Computed values

Within PBEsol, stannite copper manganese tin sulfide in I-42m (+3% biaxial strain in the (110) plane, other dimensions held) (remark: doubtful) is found to have a strain energy Es of 16.81 meV per atom. TaNbMo2Al12 in Pmmm (-1.5% biaxial strain in the (001) plane) was studied in PET-OMat-S (machine-learned potential), where its strain energy Es equals 6.260 meV per atom and its mean biaxial stress (tension positive) equals -4.467 GPa. Within EAM (force field), Ti in Fm-3m (+1.5% biaxial strain in the (110) plane) is found to have a strain energy Es of 5.082 meV per atom and a mean biaxial stress (tension positive) of 3.054 GPa. Within MACE-MPA-0 (machine-learned potential), Ba2ZrTaO6 in P4/mmm (-1% uniaxial strain along [100]) is found to have a strain energy Es of 1.135 meV per atom and a uniaxial normal stress (compression negative) of -2.503 GPa.